First-principles data

We ran DFT (PBEsol) on AlIn2As3 [P3m1] (-3.6% uniaxial strain along [11-20]) and found that its strain averaged over the two transverse directions is 0.993 %. We ran MACE-MPA-0 (machine-learned potential) on ScInO3 [P63/mmc] (-0.5% biaxial strain in the (0001) plane) and found that its total energy per atom referenced to zero strain is 0.652 meV per atom and its half-trace of the in-plane stress tensor (compression negative) is -1.601 GPa.